When SrIn₅ (#65) is calculated with r2SCAN meta-GGA, the a-axis lattice constant is 4.723 Å, the b-axis lattice constant is 13.78 Å, the lattice constant c is 5.104 Å, the ρ is 6.616 g/cm³, the average nearest-neighbor distance is 3.206 Å and the shortest interatomic distance is 3.049 Å. When Rh₂ZnSn₄ (#166) is calculated with DFT (PBEsol), the E_form is -0.35 eV atom⁻¹.